Computed values

At the DFT (r2SCAN) level, tetragonal O4 Ru1 Sb1 in I4<sub>1</sub>md shows a modulus of elasticity in shear of 102 GPa and a modulus of elasticity of 266 GPa. At the r2SCAN+U level, tetragonal Ba2 Fe2 O5 in P4/mmm shows a modulus of elasticity in shear of 59 GPa and a modulus of elasticity of 153 GPa. At the DFT (r2SCAN) level, YPdGa in Pnma shows a modulus of elasticity in shear of 28 GPa and a modulus of elasticity of 76 GPa. According to DFT (r2SCAN), NdCoSi3 in I4mm has a modulus of elasticity in shear of 77 GPa and a modulus of elasticity of 191 GPa. According to DFT (r2SCAN), monoclinic As3 W2 in C2/m has a modulus of elasticity in shear of 86 GPa and a modulus of elasticity of 215 GPa. At the DFT (r2SCAN) level, tetragonal Nb3 P1 in P4<sub>2</sub>/n shows a modulus of elasticity in shear of 77 GPa and a modulus of elasticity of 206 GPa. At the r2SCAN+rVV10 level, cubic Hg2 O7 Sb2 in Fd-3m shows a modulus of elasticity in shear of 83 GPa and a modulus of elasticity of 215 GPa. According to DFT (r2SCAN), monoclinic Cu7 Ga3 La2 in P2/m has a modulus of elasticity in shear of 46 GPa and a modulus of elasticity of 121 GPa.